Simulation summary

ordered MoSe0.5S1.5, atomically thin sheet | GFN1-xTB (tight binding) | hole conductivity effective mass (directional harmonic mean): 1.312 mₑ
ordered Sc0.75In0.25N [#65] | PBE | hole conductivity effective mass (directional harmonic mean): 0.432 mₑ
Ba3ZrSn2O9 [P4/mmm], +2.4% biaxial strain in the (001) plane, other dimensions held | PBE | hole conductivity effective mass (directional harmonic mean): 2.042 mₑ | strain energy E_s: 15.78 meV per atom | ⟨σ_∥⟩ (tension positive): 7.031 GPa
gamma-CuBr [F-43m], +2% biaxial strain in the (111) plane, other dimensions held | GFN1-xTB (tight binding) (remark: doubtful) | hole conductivity effective mass (directional harmonic mean): 2.353 mₑ; vs measured: unstrained CuBr (F-43m): hole mass 1.4 m_e (weighted average)
YPb2NbO6 [#123], at the lattice parameters of ScPb2NbO6 | r²SCAN (remark: doubtful) | hole conductivity effective mass (directional harmonic mean): 0.670 mₑ
ordered Ga0.5Al0.5P [#156], under uniaxial strain of +1% in the [0001] direction | PBE | hole conductivity effective mass (directional harmonic mean): 0.306 mₑ | strain energy E_s: 1.026 meV per atom | uniaxial stress (tension positive): 1.571 GPa
titanium dioxide-B | PBEsol | hole conductivity effective mass (directional harmonic mean): 3.755 mₑ; vs measured: TiO2 (anatase, I41/amd): hole mass 0.8 m_e
alpha-germanium nitride | PBEsol (remark: doubtful) | hole conductivity effective mass (directional harmonic mean): 1.354 mₑ
ScAlAs2 [#160] | PBEsol | hole conductivity effective mass (directional harmonic mean): 0.454 mₑ
Sb2O2Te [#160] | rev-vdW-DF2 (remark: doubtful) | hole conductivity effective mass (directional harmonic mean): 0.194 mₑ
ZnCdIn4Se8 [C2] | PBEsol | hole conductivity effective mass (directional harmonic mean): 0.233 mₑ
Li4AsH [#88], under uniaxial strain of -2.25% in the [001] direction | revPBE | hole conductivity effective mass (directional harmonic mean): 0.980 mₑ | strain energy E_s: 0.956 meV per atom | uniaxial stress (tension positive): -1.331 GPa